At the AM05 level, Al₃PtRhRu (No. 38) (+1.5% equibiaxial strain in (001)) shows a DOS near EF (about ±0.2 eV) of 0.234 states/eV per atom. At the DFT-PBEsol level, TaCsO₃ (No. 148) shows an arithmetic mean of the Voigt and Reuss shear moduli of 29.98 GPa, a Hill-averaged Young's modulus of 76.03 GPa, a second-order elastic constant C11 of 183.9 GPa, a second-order elastic constant C12 of 91.47 GPa and a second-order elastic constant C13 of 24.93 GPa.